Computed values

ZnInGaO4 (R3m), Al on In's site, ordered model, neutral, 1e20 defects/cm³ / HSE06 (partly with r2SCAN force constants) + T-matrix and Boltzmann transport (remark: the same calculation in r2SCAN missed its lab check; the real, disordered material conducts heat much less well) / mean phonon-defect scattering rate from the force-constant change alone (1.5 THz): 0.29 ns⁻¹
cubic InAs (F4̄3m), point defect La_In, 1 × 10²⁰ neutral defects per cubic centimeter / PBEsol (partly with r2SCAN force constants) + T-matrix and Boltzmann transport (remark: the same calculation in r2SCAN missed its lab check; from a small supercell, whose images affect the defect strongly; the host's gap nearly or wholly closes in this functional) / mean phonon-defect scattering rate from the force-constant change alone (0.5 THz): 2.0 ns⁻¹ / mean phonon-defect scattering rate from the force-constant change alone (1 THz): 110 ns⁻¹ / mean phonon-defect scattering rate from the force-constant change alone (1.5 THz): 60 ns⁻¹ / mean phonon-defect scattering rate from the force-constant change alone (2 THz): 42 ns⁻¹